First-principles data

Calculations on a C–Ge defect pair (CO–GeZr) in baddeleyite (ZrO2) (charge -1, spin 1/2, on the O site with 4 Zr at a mean 2.21 Å, about C1 symmetry, nucleus: Zr with 6 O at 2.05 to 2.30 Å and 1 C at 2.37 Å, 2.37 Å from the atom with the most spin) with r2SCAN on HSE06 geometries (remark: this charge is never the stable one) yield a quadrupole coupling eQVzz/h of ⁹¹Zr of -29.5 MHz and a net spin on the atom (in its Voronoi cell) of 0.063 electrons.
With PBEsol on HSE06 geometries, we obtain for a Si–W defect pair (SiHf–WHf) in HfZrO4 in Pc, #7 (polar orthorhombic phase, Hf and Zr in alternate (001) planes, charge +1, spin 1/2, about C1 symmetry, nucleus: Zr with 7 O at 2.05 to 2.26 Å, 3.38 Å from the atom with the most spin) (remark: not checked against measurements) a quadrupole coupling eQVzz/h of ⁹¹Zr of -21.6 MHz.